Task: estimate the DFT-PBEsol result for CdZn3W4Se16 [P2].
Answer: first-shell ⟨d⟩ at the Se site 2.512 Å

Q: What does DFT-HSE06 give for Zr3Rh [Pm-3n]?
A: The E_f is -0.35 eV per atom.

Task: estimate the DFT-HSE06 result for Ag2LuGaSe4 [I-4].
Answer: lowest optical phonon frequency at Γ (imaginary shown as negative) 27.94 cm^-1

Q: What does DFT-PBEsol give for cubic Laves phase TiCo2 (+1% (110) biaxial strain)?
A: The electronic DOS in a window of about ±0.2 eV centered on the Fermi energy is 1.405 states/eV per atom, the elastic strain energy is 3.270 meV per atom and the mean in-plane stress (negative in compression) is 4.282 GPa.

Q: What does AM05 give for SnGeSTe [R3m] (+2.4% equibiaxial strain in (0001), other strain components zero)?
A: The calculated lowest direct bandgap is 0.289 eV.

Q: What does DFT-HSE06 give for defect chalcopyrite CdIn2Te4 [I-4]?
A: The calculated lowest direct bandgap is 1.606 eV.
Experimentally, it has a smallest direct gap of 1.25 eV (293 K, unpolarized, optical absorption).

Q: What does vdW-DF2 give for Mg2VI6 [P-31m]?
A: The E_f is -1.19 eV per atom.

Q: What does DFT-HSE06 give for BaAu2GeTe4 [I222]?
A: The speed of sound (shear waves, polycrystal) is 1.133 km s⁻¹ and the θ_D from the mean sound velocity is 116.3 K.

Task: estimate the DFT (LDA) result for Na2MgZnAs2 [P-4m2].
Answer: calculated lowest direct bandgap 0.400 eV

Q: What does DFT-HSE06 give for Ba2Ag2SeTeF2 [P4mm]?
A: The cell volume per atom is 24.0 Å3/atom.

Task: estimate the DFT-PBEsol result for YCo3B2 [P6/mmm].
Answer: lowest optical phonon frequency at Γ (imaginary shown as negative) 165.5 cm^-1

Q: What does DFT-PBEsol give for CaAgRhH6 [F-43m]?
A: The directionally averaged hole effective mass (harmonic mean) is 1.047 m₀, the arithmetic mean of the Voigt and Reuss shear moduli is 32.71 GPa, the polycrystalline Young's modulus (Hill) is 83.96 GPa, the elastic stiffness constant C11 is 102.4 GPa and the elastic stiffness constant C12 is 45.78 GPa.